Calculated properties

AgNiCuAl (space group P4mm, tetragonal) by LAK (remark: doubtful) → average band velocity magnitude at E_F 6.647 10⁵ m/s
WSb (space group P6₃/mmc, hexagonal), using the CrSb cell parameters by LDA (remark: doubtful) → average band velocity magnitude at E_F 3.186 10⁵ m/s
YC₂ (space group P6/mmm, hexagonal) by PBE (remark: doubtful) → average band velocity magnitude at E_F 6.439 10⁵ m/s
Te (space group C2/m, monoclinic) by r²SCAN → average band velocity magnitude at E_F 5.567 10⁵ m/s
hcp Ag (space group P6₃/mmc, hexagonal) by WC (remark: doubtful) → average band velocity magnitude at E_F 13.39 10⁵ m/s
GaAlNSb (space group P6̄m2, hexagonal) by RPBE → average band velocity magnitude at E_F 2.918 10⁵ m/s
HfVN₂ (space group P6̄m2, hexagonal) by LDA (remark: doubtful) → average band velocity magnitude at E_F 3.478 10⁵ m/s
HfZrN₂ (space group P6̄m2, hexagonal), +1.2% axial strain in the [0001] direction by r²SCAN (remark: doubtful) → average band velocity magnitude at E_F 5.770 10⁵ m/s
BaGe (space group Cmcm, orthorhombic), -2% axial strain in the [001] direction by PBE (remark: doubtful) → average band velocity magnitude at E_F 2.942 10⁵ m/s
As (space group Pm-3m) by rev-vdW-DF2 → average band velocity magnitude at E_F 16.48 10⁵ m/s
B2 IrAl (space group Pm3̄m, cubic) by LDA → average band velocity magnitude at E_F 4.241 10⁵ m/s
NiAl₂ (space group P3̄m1, trigonal), biaxially strained by +0.5% in the (0001) plane by AM05 (remark: doubtful) → average band velocity magnitude at E_F 5.779 10⁵ m/s